Simulation summary

As2O2PbTe2 (R-3m)
functional: rVV10
frequency of the lowest Γ-point optical mode (negative values denote imaginary frequencies): -140.4 1/cm

YSc2InN4 (I4/mmm), -1.6% uniaxial strain along [110]
functional: DFT-PBE
cell volume per atom: 12.7 Å³/atom

Br3ClCs4 (Cmmm), -1.5% biaxial strain parallel to (001)
functional: DFT-PBE
electron band mass: 0.33 mₑ

Sr2HfTiO6 (P4/mmm), -2.4% biaxial strain in the (001) plane
functional: DFT-PBE
cell volume per atom: 12.8 Å³/atom

CdF3Rb (Pm-3m), -2.25% biaxial strain parallel to (110)
functional: CHGNet 0.3.0+D3(BJ) (machine-learned potential)
strain energy E_s: 4.164 meV/atom
⟨σ_∥⟩ (tension positive): -1.820 GPa

C2SiSn (P-6m2), in the unit cell of GeSiC2
functional: rev-vdW-DF2
single-crystal elastic constant C11: 572.0 GPa
single-crystal elastic constant C12: 424.3 GPa
single-crystal elastic constant C13: 29.87 GPa
single-crystal elastic constant C33: 35.28 GPa
single-crystal elastic constant C44: -18.04 GPa

AgAl3FeNi3 (P4mm)
functional: DFT-PBE
cell volume per atom: 12.6 Å³/atom

FeNbO6Sn2 (P4/mmm)
functional: DFT-PBE
density of states within about 0.2 eV of the Fermi energy: 0.337 states/eV per atom
electron spin polarization in an energy window around E_F: -52.97 %
largest on-site spin moment: 2.714 μ_B

ITl (Fm-3m), -0.5% biaxial strain parallel to (001)
functional: HSE06@PBE
computed minimum vertical band gap: 2.692 eV
lab value: unstrained ITl (Cmcm): band gap = 2.8 eV

half-Heusler AuScSn
functional: DFT-r2SCAN
polycrystalline shear modulus in the Voigt-Reuss-Hill approximation: 50.84 GPa
Young's modulus (Voigt–Reuss–Hill average): 130.5 GPa
single-crystal elastic constant C11: 150.6 GPa
single-crystal elastic constant C12: 75.49 GPa
single-crystal elastic constant C44: 62.25 GPa

Ga3InSb4 (P3m1), +1.5% biaxial strain parallel to (0001)
functional: DFT-PBEsol
cell volume per atom: 30.7 Å³/atom

In4SSe3 (P-6m2)
functional: PET-OMat-S+D3(BJ) (machine-learned potential)
bulk modulus B_0: 28 GPa

rocksalt HRb (Fm-3m), +0.75% biaxial strain parallel to (001)
functional: DFT-r2SCAN
remark: doubtful: the differences between the cells may be largely numerical noise or rounding
electron band mass: 0.48 mₑ

alpha-quartz O2Si (P3121), uniaxial strain ∥ [0001]: -1%
functional: DFT-PBEsol
frequency of the lowest Γ-point optical mode (negative values denote imaginary frequencies): 125.3 1/cm
mean electronic dielectric constant ε_∞: 2.490
polarization-averaged long-wavelength refractive index: 1.578
birefringence (n_e − n_o): 0.006
lab value: unstrained O2Si (quartz (amethyst), P3121): size of the birefringence = 0.009 (single crystal); unstrained O2Si (quartz, P3121): refractive index = 1.553 (at 589.3 nm, 293 K); unstrained O2Si (α-quartz, P3121): electronic permittivity = 2.4

CdMg3O6Zn2 (P3m1), +2% biaxial strain parallel to (0001)
functional: SevenNet-l3i5 (machine-learned potential)
strain energy E_s: 5.054 meV/atom
⟨σ_∥⟩ (tension positive): 2.986 GPa

GeSe4Sn (P-3m1)
functional: PBE+D3(BJ)
density: 5.915 g/cc
mean NN distance: 2.659 Å
length of lattice vector a: 3.734 Å
unit-cell parameter c: 11.79 Å
average distance from the Ge site to its 6 nearest neighbors: 2.612 Å

Mn2Pd9Sm (R-3m)
functional: DFT-PBE
cell volume per atom: 17.5 Å³/atom

Li4SrN2 (I41/amd), -1% biaxial strain in the (001) plane
functional: DFT-PBEsol
electron band mass: 0.28 mₑ

YSc3Ga3N7 (R3m)
functional: DFT-PBEsol
computed minimum vertical band gap: 1.069 eV

C5GeSi4 (I-4m2), +2.4% biaxial strain parallel to (001)
functional: DFT-PBE
out-of-plane strain normal to (001): -1.657 %

MnNPSn (P3m1), uniaxial strain ∥ [1-100]: +0.5%
functional: DFT-PBE
net spin moment: 0.55 μB/atom

F11NaTi2V (C2/m)
functional: PBE+U
length of lattice vector a: 8.940 Å
unit-cell edge length b: 6.665 Å
unit-cell parameter c: 7.493 Å
β (conventional cell): 115.7 degrees

CoCuAl2 (Fm-3m)
functional: PET-OMat-S (machine-learned potential)
frequency of the lowest Γ-point optical mode (negative values denote imaginary frequencies): 151.2 1/cm

rocksalt CV
functional: optB86b-vdW
remark: without LO-TO splitting
highest optical phonon frequency at Γ: 556 1/cm